Calculated properties

At the r2SCAN+rVV10 level, a neutral Y atom on Al's site in clean AlN(000-1) 2x2, Al adatom model (A = 1.00 nm² per surface cell) shows a mean length of the Y atom's bonds to the host (in an adatom's place) of 2.19 Å, a mean Y–host bond length with Y one atomic layer below the topmost layer of 2.24 angstrom, a mean length of the Y atom's bonds to the host in the fourth atomic layer of 2.17 angstrom and a mean Y-host bond distance (Y in the 6th atomic layer) of 2.31 angstrom.